* monoclinic HfO2(-111) hydroxylated to 2.3 bridged and 2.3 terminal OH groups/nm², surface O atom (bonded to 2 Hf; 0.7 Å below the adsorbate-free surface's top heavy atom) beside the adsorbed product of the step O-H* + O-MoO2Cl* → (O)2MoO2* + HCl (earlier: MoO2Cl2 binds at O-H and loses Cl as HCl), 0.76 nm⁻² coverage: r2SCAN on r2SCAN+rVV10 geometries (remark: the product may have lower forms) atoms-in-molecules (AIM) charge on O in the ground state -1.20 e, Q_Bader of O (final state, incl. core-hole charge) -0.72 e